When the (10-10) surface of gadolinium silver silicide GdAgSi in P-62m (12.1 Å thick film) is calculated with HSEsol, the theoretical band gap is 0.00 eV.

We ran PET-OMat-S (machine-learned potential) on the (100) surface of barium copper silicide BaCu$_2$Si in Pmmn (6.2 Å thick film) and found that its E$_{surf}$ is 0.76 J/m².

We ran BEEF-vdW on the Pd-Ni-Cu compound Pd$_6$NiCu in C2/m and found that its density of states within about 0.4 eV of the Fermi energy is 1.400 states/eV per atom, its DOS spin polarization near E$_F$ is -31.70 % and its maximum local spin moment is 0.911 Bohr magnetons.

We ran mBEEF on the Ir-Cu-Al compound Ir$_2$Cu$_3$Al$_5$ in C2/m and found that its density of states within about 0.4 eV of the Fermi energy is 0.303 states/eV per atom.

When the (311) alpha-tantalum metal surface (5.4 Å thick film) is calculated with DFT (LDA), the density of states within about 0.2 eV of the Fermi energy is 1.483 states/eV per atom.

When a neutral calcium vacancy (VCa) in calcium zirconium nitride CaZr$_3$N$_4$ in P6$_3$/mmc (48 atoms per supercell) is calculated with HSEsol, the density of states within about 0.4 eV of the Fermi energy is 0.174 states/eV per atom.

When a neutral boron interstitial (B$_\text{i}$) in scandium rhodium carbide ScRh$_3$C in Pm-3m (35-atom supercell, referenced to the pure elements) is calculated with MACE-MPA-0 (machine-learned potential), the ΔE$_f$ is 0.88 eV.

We ran hybrid DFT (HSE06) on the (010) surface of silver nickel gallium fluoride AgNi$_2$GaF$_8$ in Cmmm (10.1 Å thick film) and found that its E$_{surf}$ is 0.26 J/m².

We ran hybrid DFT (HSE06) on Ag$_2$SiS$_3$ in Cmc2$_1$ and found that its formation enthalpy is -0.46 eV per atom.

When ordered In$_{0.5}$Ga$_{0.5}$As in Cmmm is calculated with hybrid DFT (HSE06), the shear modulus (VRH average) is 27.90 GPa, the VRH-averaged elastic modulus E is 72.25 GPa, the Poisson's ratio (Voigt–Reuss–Hill average) is 0.295, the Vickers hardness (empirical model) is 4.213 GPa, the longitudinal wave speed c$_L$ in a polycrystal is 4.317 km/s and the polycrystalline transverse sound velocity is 2.329 km/s.

When InAlGa2As2P2 in Pm is calculated with hybrid DFT (HSE06), the theoretical band gap is 1.79 eV.

When the (010) Al$_3$PAs$_2$ surface in Imm2 (6.0 Å thick film) is calculated with WC, the ionization energy is 5.43 eV.

We ran DFT (PBEsol) on In$_4$AlP$_4$As in I-4m2 and found that its compression modulus is 68 GPa.

When neutral zinc on the aluminum site (ZnAl) in La-Pd-Zn-Al compound LaPd$_4$ZnAl$_2$ in R-3m (32 atoms per supercell) is calculated with mBEEF, the density of states within about 0.4 eV of the Fermi energy is 0.440 states/eV per atom.

When a neutral nitrogen vacancy (VN) (next to 2 Ti and 4 Zr) in ordered Zr$_{0.75}$Ti$_{0.25}$N in Cmmm (32 atoms per supercell) is calculated with DFT (r2SCAN), the average nearest-neighbor outward relaxation at the defect site is 0.070 angstrom and the maximum host-atom displacement is 0.127 angstrom.

When a platinum-for-gold substitution (PtAu) in Sr-Au-Ga compound SrAu$_2$Ga in P6$_3$/mmc (substituted fraction x = 1/16) is calculated with hybrid DFT (HSE06), the ΔE$_{sub}$ is -0.79 eV.

We ran DFT (LDA) on GaGe$_2$Sb in I-42d and found that its density of states within about 0.4 eV of the Fermi energy is 0.078 states/eV per atom.

When Ge substituting for Ga in Y2IrGa3 in P63/mmc (1 in 18) is calculated with PET-MAD-S 1.6 (machine-learned potential), the ΔE$_{sub}$ is 0.21 eV.

When Zr$_6$C$_4$NO in C2/m is calculated with DFT (PBEsol), the average volume per atom is 12.4 Å³/atom.

We ran HISS+SOC on the (100) surface of BaZnO2 in Pnma (14.9 Å film) and found that its ionization energy is 4.16 eV.

When the (11-20) surface of beryllium zinc telluride BeZn$_2$Te$_3$ in P3m1 (4.2 Å thick film) is calculated with hybrid DFT (HSE06), the theoretical lowest direct band-gap energy E$_{dir}$ is 3.381 eV.

When the (10-10) surface of Co-Ni-Ga compound Co$_2$NiGa$_3$ in P-3m1 (3.5 Å thick film) is calculated with DFT (r2SCAN), the density of states within about 0.2 eV of the Fermi energy is 0.540 states/eV per atom, the DOS spin polarization near E$_F$ is 8.78 % and the maximum local spin moment is 1.873 Bohr magnetons.

When Sr2Cu3S4O in Imm2 is calculated with MACE-MPA-0 (machine-learned potential) (remark: doubtful: the cell and its end members may not have kept one structure), the energy relative to the composition-weighted average of Sr$_2$Cu$_3$O$_5$ and Sr$_2$Cu$_3$S$_5$ in their Immm forms is 72.59 meV atom⁻¹.

When the (010) surface of Ca-Pd-Au compound Ca$_3$Pd$_2$Au in Cmmm (22.2 Å thick film) is calculated with MS-B86bl (remark: doubtful: it includes the strain energy of another functional's geometry), the E$_{surf}$ is 0.69 J/m².